Simulation summary

Task: estimate the LAK result for Zr substituting for Y in YRh3B [R-3m] (1 in 7) (remark: doubtful: it includes the strain energy of another functional's geometry).
Answer: energy of substitution -0.04 eV

Q: What does PET-OMat-S (machine-learned potential) give for Ti_{Hf} in Zr₂HfN₃ [Pmmn] (1 in 4)?
A: The energy of substitution is 0.31 eV.

Task: estimate the MACE-MPA-0 (machine-learned potential) result for Sr substituting for K in K [Im-3m] (1 in 32).
Answer: energy of substitution 0.42 eV

Q: What does SevenNet-l3i5 (machine-learned potential) give for Fe substituting for Ru in RuPd2NiGe2 [P-4m2] (1 in 4)?
A: The energy of substitution is 0.05 eV.

Q: What does r2SCAN give for C_{Ge} (site 2 of 2) in GeSi₆ [Cm] (1 in 6)?
A: The energy of substitution is 1.09 eV.

Q: What does PET-MAD-S 1.6 (machine-learned potential) give for Si substituting for As (site 1 of 3) in Ga3AlAs3Sb [Pmm2] (1 in 12)?
A: The energy of substitution is 1.39 eV.

Q: What does PET-OMat-S (machine-learned potential) give for S substituting for Sb in KCdSb [P4/nmm] (1 in 8)?
A: The energy of substitution is -0.57 eV.

Q: What does PBEsol give for Co substituting for Ni in LaNiSi [I41md] (under -1.5% of biaxial strain in the (001) plane (on the ordered crystal's own axes), 1 in 10)?
A: The energy of substitution is 0.44 eV.

Task: estimate the LDA result for In_{Sn} (site 1 of 2) in ordered Sn₀.₇₅Ge₀.₂₅O₂ [Immm] (1 in 6) (remark: doubtful: it includes the strain energy of another functional's geometry).
Answer: energy of substitution 2.54 eV

Task: estimate the r2SCAN result for N_{O} (site 3 of 6) in ordered Al₁.₅Ga₀.₅O₃ [Cm] (1 in 24).
Answer: energy of substitution 5.71 eV

Q: What does MACE-MPA-0 (machine-learned potential) give for P_{S} in cubic CdS [F-43m] (1 in 16)?
A: The energy of substitution is 1.37 eV.

Q: What does PBE give for Na_{Li} in gamma-AlLiO₂ (1 in 8) (remark: doubtful: it includes the strain energy of another functional's geometry)?
A: The energy of substitution is 1.02 eV.

Task: estimate the MACE-MPA-0 (machine-learned potential) result for Ga_{Ge} (site 2 of 2) in ordered Ge₁.₅Si₁.₅N₄ [C2] (1 in 6).
Answer: energy of substitution 0.06 eV

Task: estimate the SCAN result for Ge substituting for B (site 3 of 3) in AlBP2 [P3m1] (1 in 9) (remark: doubtful: it includes the strain energy of another functional's geometry).
Answer: energy of substitution 0.29 eV

Task: estimate the MACE-MPA-0 (machine-learned potential) result for Pt_{Ni} in AlCuNi [P3m1] (1 in 9).
Answer: energy of substitution -0.79 eV

Q: What does PBE give for Al_{Ge} (site 2 of 2) in ZrHfGe₂O₈ [I-4] (1 in 4)?
A: The energy of substitution is -1.34 eV.

Q: What does TPSS give for P_{S} (site 2 of 4) in ordered ZnS₀.₈Te₀.₂ [Cm] (1 in 12) (remark: doubtful: it includes the strain energy of another functional's geometry)?
A: The energy of substitution is 1.79 eV.

Task: estimate the LDA result for Zn substituting for Ga (site 2 of 4) in Ga4Se3S [P3m1] (1 in 16) (remark: doubtful: it includes the strain energy of another functional's geometry).
Answer: energy of substitution 0.44 eV

Task: estimate the r2SCAN result for Si_{As} in AlIn₂P₂As [P3m1] (1 in 4).
Answer: energy of substitution 1.67 eV

Task: estimate the PBE result for K substituting for Sr in Sr2HfTiO6 [I4/m] (1 in 6).
Answer: energy of substitution 4.31 eV

Q: What does PBEsol give for In_{Al} in AlRu [P4/mmm] (under -2.4% of biaxial strain in the (001) plane, 1 in 16) (remark: doubtful)?
A: The energy of substitution is 2.19 eV.

Q: What does PBE+D3(BJ) give for Cd_{Ga} (next to 1 Ga and 3 Se) in Ga₂In₂SSe₃ [P3m1] (1 in 8)?
A: The energy of substitution is 0.97 eV.

Q: What does PET-OMAD-S (machine-learned potential) give for Sn_{Sb} in AlGa₂As₂Sb [Pmn2₁] (1 in 4)?
A: The energy of substitution is 0.80 eV.

Q: What does LAK give for Sb_{Ge} (next to 3 Ge and 1 Si) in Ge₂Si [Pmn2₁] (1 in 16) (remark: doubtful: it includes the strain energy of another functional's geometry)?
A: The energy of substitution is 1.21 eV.

Task: estimate the PBEsol result for Ag_{Mg} (site 1 of 4) in Mg₇Li [P-6m2] (1 in 28) (remark: doubtful).
Answer: energy of substitution -0.30 eV

Task: estimate the LDA result for As_{C} (site 5 of 5) in Sn₆C₅Ge [P3m1] (1 in 15) (remark: doubtful: it includes the strain energy of another functional's geometry).
Answer: energy of substitution -0.13 eV

Task: estimate the MACE-MPA-0+D3(BJ) (machine-learned potential) result for Si substituting for In in InGa3Se4 [P3m1] (1 in 4).
Answer: energy of substitution 0.35 eV

Q: What does PET-OMat-S (machine-learned potential) give for Ge substituting for Al in AlPO4 [I-4] (1 in 5)?
A: The energy of substitution is 5.96 eV.

Q: What does LDA give for vanadium incorporated on the Si sublattice (site 1 of 2) in α-Si₃N₄ (1 in 12) (remark: doubtful: it includes the strain energy of another functional's geometry)?
A: The energy of substitution is 1.96 eV.

Q: What does rev-vdW-DF2 give for Li_{Cu} in Sn₃CuO₄ [P4mm] (1 in 4)?
A: The energy of substitution is -2.48 eV.

Task: estimate the PBE+D3(BJ) result for O_{B} in hexagonal MgB₂ (1 in 16) (remark: doubtful: it includes the strain energy of another functional's geometry).
Answer: energy of substitution -1.12 eV

Q: What does RPBE give for Ti_{Bi} in BiNbLi₂O₆ [R-3] (1 in 4) (remark: doubtful: it includes the strain energy of another functional's geometry)?
A: The energy of substitution is -6.56 eV.